At the r²SCAN ΔSCF on r²SCAN+rVV10 geometries level, a surface Ti atom (bonded to 2 F and 4 O, and to O of the adsorbate; 1.4 Å below the adsorbate-free surface's top heavy atom) beside intact adsorbed iPrOH on anatase TiO₂(101) fluorinated to 5.2 terminal and 5.2 bridging F per nm² (adsorbed at an areal density of 0.86/nm²) (remark: its lab check passed, but had no case like this; its calibration, in a metal, may not carry over; less sure, as electrons probably drifted into a level that the hole pulls down; functionals disagree widely; less sure for a transition metal in a compound) shows a core-level Ti 2p3/2 binding energy (from the vacuum level of the adsorbate-free surface, calibrated to one measured line) of 465.86 eV.